Calculated properties

Task: estimate the r²SCAN+rVV10 result for the etch step (*Si)2(*SiH)Si• + CH3Cl(g) → (*Si)2(*SiH)SiCl + CH3(g) (the dangling bond taking Cl from CH3Cl) on silicon (100) surface in the 2×1 reconstruction with one hydrogen atom at each end of every dimer (1.18 nm² cell).
Answer: zero-point correction to the activation barrier (from the adsorbed state) -0.06 eV, zero-point correction to the transition-state energy (relative to the separated reactants) -0.05 eV, zero-point correction to the adsorption energy before reaction 0.01 eV and zero-point correction to the reaction energy (from the separated reactants to the separated products) -0.17 eV

Q: What does HSE06 ΔSCF on r²SCAN+rVV10 geometries give for a surface Zn atom (bonded to 3 O, and to C of the adsorbate; 0.3 Å above the adsorbate-free surface's top heavy atom) beside the adsorbed product of the step GaMe3 → GaMe2* + Me* on ZnO(10-10) (wurtzite, clean surface) (coverage 0.75 per nm²) (remark: its lab check passed, but had no case like this; the product may have lower forms)?
A: The core-level Zn 2p3/2 binding-energy shift (relative to the substrate's own line) is -0.33 eV.

Task: estimate the r²SCAN+rVV10 result for the reaction N-SiH(NH2)(NMe2)* + NH3 → N-SiH(NH2)2* + HNMe2 (co-reactant's ligand exchange; following N-H* + SiH(NMe2)3 → N-SiH(NMe2)2* + HNMe2 and then N-SiH(NMe2)2* + NH3 → N-SiH(NH2)(NMe2)* + HNMe2; the grafted Si is bonded to one NH of the surface) on β-Si3N4(0001) with 6.0 NH2 and 6.0 NH per nm² (1.50 nm² cell).
Answer: change in the cell's outward dipole (after the step, with any gaseous product gone, from the surface before the step) 0.20 e Å

Q: What does rev-vdW-DF2//r²SCAN+rVV10 give for α-quartz SiO2(0001) carrying 9.7 F/nm², where 2.1 O/nm² were each replaced by 2 F (1.44 nm² cell)?
A: The shift of the vacuum level from the unmodified surface (against the potential deep in the slab) is 0.02 eV.

Task: estimate the G0W0@ωB97X-D3(BJ)//ωB97X-D3(BJ) result for gaseous ScCl3(NCMe) (name: (acetonitrile)trichloroscandium) (remark: not checked against measurements).
Answer: binding energy of occupied level 1 (counted from the highest, with levels of like energy grouped) 10.8 eV, binding energy of occupied level 2 (counted from the highest, with levels of like energy grouped) 11.2 eV, binding energy of occupied level 3 (counted from the highest, with levels of like energy grouped) 11.5 eV, binding energy of occupied level 4 (counted from the highest, with levels of like energy grouped) 11.9 eV, binding energy of occupied level 5 (counted from the highest, with levels of like energy grouped) 12.4 eV and binding energy of occupied level 6 (counted from the highest, with levels of like energy grouped) 14.8 eV

Task: estimate the RPBE//rev-vdW-DF2 result for the surface reaction Ir(CH2CHCH2)3* + O* ⟶ Ir(CH2CHCH2)2(CH2CHCH)* + OH* on the Ir(100) slab (remark: a lower path, on which other bonds change too, may exist).
Answer: activation barrier from the separately adsorbed reactants 0.49 eV

Task: estimate the PBEsol (partly with r²SCAN force constants) + T-matrix and Boltzmann transport result for Fe in an interstitial position (Fe(i)) in rutile SnO2 (charge +2, 4 unpaired electrons, no free-carrier scattering, 1e20 defects/cm³, averaged over directions) (remark: the same calculation in r2SCAN missed its lab check on dopants that give free carriers; the defect's scattering is probably a little low; leaves out scattering by the defect's spin or reorientation).
Answer: lattice thermal conductivity at 200 K 35.5 W/(m K), lattice thermal conductivity at 400 K 19.4 W/(m K) and lattice thermal conductivity at 600 K 13.4 W/(m K)

Q: What does DD-PBE0 on HSE06 geometries give for the F-Ge pair (F(C)–Ge(Si)) in 4H-SiC (4H polytype, charge 0, spin 1/2, on the hexagonal site of Si and the quasi-cubic site of C, about C1 symmetry, nucleus: C with 4 Si at 1.87 to 1.90 Å, 4.41 Å from the atom with the most spin)?
A: The isotropic ¹³C hyperfine coupling a is 31.0 MHz, the axial ¹³C hyperfine coupling b (A∥ = a + 2b) is 1.53 MHz and the net spin on the atom (in its Voronoi cell) is 0.018 electrons.

Task: estimate the TASK on r²SCAN geometries result for Si-substituted AlAs (F-43m, Al-site dopant fraction 6.25%, dopant concentration 1.4×10²¹ cm⁻³) (periodic array of neutral dopants, at the undoped r2SCAN lattice, no spin-orbit coupling) (remark: the same calculation in HSE06 missed its lab check).
Answer: calculated change in the band gap on doping (between the host-like band edges) -0.103 eV

Task: estimate the rev-vdW-DF2 result for the reaction SiCl4* → SiCl3* + Cl* on Si-terminated MnP-type RhSi(011) (axes b < a < c) precovered with 3.8 CH2CHCH2 per nm² (1.58 nm² cell) (remark: counts from the reactant's rearranged layer; the top may be too high, as its layer is in a higher form than the reactant's; the barrier may be too low, as DFT didn't follow the whole path).
Answer: Cl-Si distance in the transition state (breaking bond) 2.85 Å, magnitude of the transition state's imaginary frequency (rigid slab) 276 cm-1, net Bader charge on the adsorbate in the transition state -0.59 e and zero-point correction to the forward barrier -0.06 eV

Q: What does HSE06 on r²SCAN geometries give for an In atom (bonded to 6 O at 2.10 to 2.31 Å) in amorphous indium gallium oxide with an atomic In:Ga ratio of 1:5 (defect-free, quenched sample 6) (remark: such values missed their lab check, which had only other elements; a learned potential made the glass; the sign means little, as η is near 1)?
A: The quadrupole coupling C_Q of ¹¹⁵In is -166 MHz.

Q: What does r²SCAN+rVV10 give for the etch step HBr(g) → Br (held as an anion, near the surface but with no covalent bond to it) + H (on 1 O) (HBr splitting its H-Br bond, starting over Ta and O) on Ta2O5 (amorphous, OH surface density 4.7/nm²) (1.27 nm² cell) (remark: one patch of a glass that a learned potential made; the surface is metastable, as it has a lower form)?
A: The zero-point correction to the adsorption energy before reaction is 0.04 eV and the zero-point correction to the reaction energy (from the separated reactants to the product) is 0.13 eV.

Task: estimate the r²SCAN molecular dynamics result for the recoil ejection of Br from the surface of (110) surface of copper, initially bare, with 5.6 bromine atoms added per square nanometer (kick along the outward normal to the Br atom, which has 2 Br-Cu bonds to the surface and is outermost, 0.72 nm² cell at 0 K, one trajectory after a recoil of 3.989 eV).
Answer: magnetic moment within the Br's atomic spheres (at 17.16 fs) 0.00 μB, magnetic moment within the Br's atomic spheres (at 37.75 fs) 0.00 μB, magnetic moment within the Br's atomic spheres (at 62.96 fs) 0.00 μB, magnetic moment within the Br's atomic spheres (at 88.48 fs) 0.25 μB and magnetic moment within the Br's atomic spheres (at 123.79 fs) 0.37 μB

Task: estimate the r²SCAN on r²SCAN+rVV10 geometries result for a slab model of the monoclinic HfO2 (111) surface (P21/c, free-standing, 3 cation layers) (with 4 × (O replaced by 2 F) on each face per 49 Å² cell) (remark: not checked against measurements).
Answer: surface energy (mean of both faces, relative to the crystal and free HF and H2O at 0 K) -0.9 J/m2, energy relative to the bulk monoclinic (P21/c) phase and free HF and H2O at 0 K -445.0 meV per cation and energy change from the bare film (per O replaced by 2 F, taking up HF and giving off H2O, negative if favorable) -1.781 eV

Task: estimate the RPBE//rev-vdW-DF2 result for the reaction Ru(tmm)(CO)3* → Ru(CH2C(CH)CH2)(CO)3* + H* on Ru(10-15) precovered with 2.4 tmm per nm² (1.69 nm² cell, tmm: trimethylenemethane) (remark: the barrier may be far too high, as the path may not begin at the reactant's lowest pose).
Answer: energy of the transition state relative to the gas-phase reactant 1.84 eV and energy of the transition state less that on the clean surface, both relative to the gas 3.24 eV

Task: estimate the HSE result for the S-vacancy pair (S(As)–v(Ga)) in zincblende GaAs (space group F-43m) (in its lowest form at each charge) (remark: the spin is unsure).
Answer: transition level above valence band (0/-1) 0.27 eV, pressure coefficient of the transition level's height above the valence band (0/-1) -7 meV/GPa and pressure coefficient of the transition level's depth below the conduction band (0/-1) 124 meV/GPa

Task: estimate the r²SCAN+rVV10 result for the etch step F2(g) → F (on a further Ge) + F (on a further H), with the surface's Ge-Ge and Ge-H parted, which frees HF, with the surface's Ge-Ge formed (the first reaction of F2 near the Ge-Ge back bond of (*Ge)(*GeH)GeF2; once the site has reacted with 1 HF) on hydrogen-terminated germanium (110) with one Ge-H bond per top-layer atom (1.36 nm² cell) (remark: the saddle may be that of another motion; so low a frequency is only rough).
Answer: lower bound on the transition state's imaginary frequency 68 cm-1

Task: estimate the LAK on r²SCAN geometries result for an O atom (bonded to 3 Ga; 3.43 Å from the defect) at an O vacancy (charge 0; the missing O was bonded to 1 In and 2 Ga; nearest metals Ga at 1.5 Å, In at 1.9 Å, Ga at 2.4 Å, In at 3.2 Å and Ga at 3.6 Å) in amorphous indium gallium oxide with an atomic In:Ga ratio of 1:2 (remark: such values missed their lab check; a learned potential made the glass).
Answer: quadrupole coupling C_Q of ¹⁷O 4.06 MHz

Task: estimate the r²SCAN result for an O vacancy with added H near the interface of Si4O5N2 on Si(001) (4.7 Å into the amorphous Si4O5N2 from interface 1) (remark: one site in one model; the defect moves or rebonds away from this site; its rebonding leaves an atom further out short of a bond; not checked against measurements).
Answer: binding energy (positive if bound) relative to a free H atom (charge +1 before and after) 3.18 eV and binding energy (positive if bound) relative to a free H atom (Fermi level at the VBM of Si) 3.18 eV

Task: estimate the r²SCAN+rVV10 result for the etch step *CoF + *F → CoF2(g) (the Co is an adatom, and takes F from the terrace) on Co(0001) with 1.2×10¹⁴ F/cm² on its terrace (0.84 nm² cell) (remark: not checked against measurements; the initial surface has a lower form).
Answer: reaction energy (to the adsorbed product in its lowest form found) 0.08 eV

Task: estimate the transition-state theory on r²SCAN+rVV10 result for the reaction Si-N + CH3OH → Si-OCH3 + H-N of one molecule with one Si-N bond in amorphous SiOCN containing 11 atomic percent hydrogen (modeled as Si40O40N18C10H14) (at one 1.74 Å bond picked for a low transition state, with the attacked Si bonded to 1 O and 3 N, and the leaving N to 3 Si at angles of 110° and 115° to the bond) (remark: not checked against measurements; the glass is a bond-switching model; the attacked bond doesn't fully break; no tunnelling or back reaction).
Answer: log10 of the prefactor in s⁻¹ (including the zero-point term, 900 °C) 12.4

Q: What does HSE06 on r²SCAN+rVV10 geometries give for 2H-WS2 (P63/mmc) with Sb on 2.08% of the S sites (7.7×10²⁰ cm⁻³) (bulk layered crystal, periodic array of neutral dopants, at the undoped r2SCAN+rVV10 lattice, no spin-orbit coupling) (remark: not checked against measurements)?
A: The band velocity relative to the undoped band's (corrected for the array's band folding, at the Fermi surface) is 0.89, the spectral weight kept by the unfolded band (at the Fermi surface) is 77 %, the share of the band on Sb (at the Fermi surface) is 7.4 % and the share of the band on the replaced atom before doping (at the Fermi surface) is 0.7 %.

Q: What does RPBE give for a single Ge adatom on Ag(111) (remark: the same calculation in r2SCAN+rVV10 missed its lab check on barriers)?
A: The hopping diffusion barrier in the easiest direction is 0.055 eV and the barrier for exchange with a surface atom is 0.472 eV.

Task: estimate the r²SCAN result for an In atom (bonded to 5 O; 2.76 Å from the defect) at interstitial H (charge +1; as a hydroxyl; nearest metals Zn at 2.3 Å, Zn at 2.3 Å, Zn at 2.6 Å, In at 2.6 Å and In at 2.8 Å) in amorphous indium zinc oxide with an atomic In:Zn ratio of 1:1 (remark: not checked against measurements; a learned potential made the glass; without the cell's charged background, about 0.2 eV higher per unit of positive charge; with the core hole its sign may differ).
Answer: initial-state In 1s binding-energy shift (relative to its element's mean in the defect-free film) 0.26 eV and initial-state In 1s binding-energy shift (relative to the same atom without the defect) 0.26 eV

Task: estimate the G0W0@ωB97X-D3(BJ)//ωB97X-D3(BJ) result for gaseous SiF3(dmae) (name: (2-dimethylaminoethoxy)trifluorosilane).
Answer: binding energy of occupied level 19 (counted from the highest, with levels of like energy grouped) 19.0 eV

Q: What does harmonic transition-state theory on r²SCAN+rVV10//rev-vdW-DF2 give for the reaction SiH3CH3* → SiH2CH3* + H* on Si-terminated CoSi2(111) precovered with 16.1 Si per nm² (1.12 nm² cell) (remark: the same calculation in rev-vdW-DF2 missed its lab check on clean surfaces' barriers)?
A: The log10 of the forward rate constant in s⁻¹ (200 °C) is 6.9, the log10 of the forward rate constant in s⁻¹ (300 °C) is 7.7, the log10 of the forward rate constant in s⁻¹ (400 °C) is 8.3, the log10 of the backward rate constant in s⁻¹ (300 °C, per site at unit coverages) is -1.2 and the log10 of the reaction probability per collision from the gas (300 °C) is -4.8.

Task: estimate the ωB97M-V/SMD//B3LYP-D4 result for the aqueous cleavage of the Si-C bond of SiF3-CF3 (a cluster model of a low-k film, as made or after a plasma) by HF (3 further explicit waters, etchant at 1 mol/L, associative path) (remark: this method missed its lab check; no saddle was found, so a constrained structure stands in for it).
Answer: electronic energy of the first transition state relative to the separated reactants (Si-F forms and 2 H transfers) -17.2 kJ/mol

Task: estimate the PBEsol on r²SCAN+rVV10 geometries result for a shorted capacitor of polar (Pca21) Hf0.5Zr0.5O2 (001) between Ti-ended TiN(111) electrodes (8 cation planes thick, ordered alloy, rock-salt TiN strained to fit the film, abrupt single-domain model, polarization counted from cubic fluorite, with Y in place of all the outermost cations and 1/2 O removed for each outermost cation at its top interface, at the top electrode) (remark: the same calculation in r2SCAN+rVV10 missed its lab check; includes any change in the interface's bonding).
Answer: change in the electron barrier on polarization switching (pointing away from the electrode minus toward it) 1.17 eV

Q: What does HSE06 on r²SCAN geometries give for an O atom (bonded to 4 Zn; 3.78 Å from the defect) at interstitial H (charge +1; as a hydroxyl; nearest metals Zn at 2.4 Å, Zn at 2.4 Å, Zn at 2.5 Å, Zn at 2.5 Å and Zn at 2.7 Å) in amorphous gallium zinc oxide with an atomic Ga:Zn ratio of 1:5 (remark: such values missed their lab check; a learned potential made the glass; the sign means little, as η is near 1)?
A: The quadrupole coupling C_Q of ¹⁷O is 2.35 MHz.

Task: estimate the r²SCAN ΔSCF on r²SCAN+rVV10 geometries result for a Cl atom (in Cl3Si; bonded to Si; Cl-Si 2.02 Å; one of 2 alike) of the adsorbed product of the step Si2Cl6 → SiCl3* + SiCl3* (SiCl3 = trichlorosilyl) on bare AlN(10-10) (coverage 1.08 per nm²) (remark: its lab check passed, but had no case like this; the product may have lower forms).
Answer: core-level Cl 2p3/2 binding energy (from the vacuum level of the adsorbate-free surface, calibrated to one measured line) 205.14 eV

Q: What does HSE give for Bi on Se's site in γ-InSe (space group R3m) (on the 3a site with 3 In neighbours at a mean 2.65 Å, with the pure elements as reservoirs) (remark: not checked against measurements)?
A: The formation energy with Fermi level in mid gap is 2.06 eV, the most stable charge with Fermi level in mid gap is -1 e, the formation energy with Fermi level at valence band top (charge 0) is 2.41 eV and the formation energy with Fermi level at valence band top (charge -1) is 2.63 eV.

Task: estimate the r²SCAN result for an O atom (bonded to 2 In and 1 Zn at 1.97 to 2.07 Å) in amorphous In-Zn oxide (In:Zn = 1:2) (defect-free, quenched sample 3) (remark: such values missed their lab check; a learned potential made the glass).
Answer: quadrupole coupling C_Q of ¹⁷O 1.83 MHz and field-gradient asymmetry η 0.73